First-principles data

| Compound | Space group | Case | Method | Remark | low-temperature effective formation energy at exact stoichiometry [eV] |
|---|---|---|---|---|---|
| PtAl | P213 | Pt on Al's site | PBEsol + dilute-defect thermodynamics | not checked against measurements | 1.56 |
| Al3Ti | I4/mmm | Al monovacancy (VAl), Al 2b site, D0_22 structure | r2SCAN + dilute-defect thermodynamics | not checked against measurements | 2.34 |